Q: What does HSE06 give for ordered GeBr0.5Cl1.5 in C2/m, no. 12?
A: The theoretical band gap is 3.43 eV.

Q: What does r²SCAN shifted to the HSE06 gap give for TiCs2Po3O12 in R-3m, no. 166?
A: The refractive index at long wavelengths is 2.27, the electronic permittivity is 5.16, the refractive index at 589 nm is 2.72, the birefringence at long wavelengths is 0.183, the birefringence at 589 nm is 0.230 and the onset of direct absorption at 1 per μm is 2.07 eV.